First-principles data

| Crystal | Symmetry | Theory | Result |
|---|---|---|---|
| NaAgF3 | C2/c | r2SCAN meta-GGA | largest site-resolved magnetic moment 0.54 μ_B; magnetisation μ0M 0.00 T; magnetic energy difference ΔE = E_other − EFM (lowest-energy other order) -19 meV per magnetic atom |
| Fe2HfGe2 | Pbcm | r2SCAN meta-GGA | largest site-resolved magnetic moment 2.51 μ_B; magnetisation μ0M 0.00 T; absolute value of the spin polarization at EF 0.0 %; magnetic energy difference ΔE = E_other − EFM (lowest-energy other order) -107 meV per magnetic atom |